Computed values

Compound	Symmetry	System	Theory	Theoretical energy gap [eV]	measured
CrAlO2Cl2	#25	+3% uniaxial deformation along [010], cell otherwise fixed	LDA+U	1.9	-
CdZnTe2	P3m1	-	GW (G0W0@LDA)	1.2	-
ordered HgSe0.4Te0.6	#160	(001) biaxial strain, ε∥ = +3%, ε⊥ = 0	AM05	0.0	-
Li2PdO2	#71	+3% equibiaxial strain in (100)	DFT-LDA	1.0	-
WSiC2	#156	+1% uniaxial deformation along [11-20], cell otherwise fixed	DFT-LDA	0.0	-
AlF3	Pm-3m	+1.5% uniaxial strain along [001]	SCAN	8.5	unstrained AlF3 (R-3c): band gap 11.0 eV (approximate value)
cubic PTO	-	-	HSE06 hybrid DFT	2.5	-
Nb2SiS	#44	-	revTPSS	0.0	-